Simulation summary

* MgNiIr [Cmcm, #63]: DFT-PBEsol volume per atom 14 Å^3/atom